Formula	Case	Functional	Shortest bond from the adsorbed P to the surface's P [Å]	Shortest bond from the adsorbed P to the surface's In [Å]
clean InP(110)	reaction P2(g) → P2* (adsorption of a growth species), 1.47 nm² cell	r2SCAN+rVV10	2.28	2.63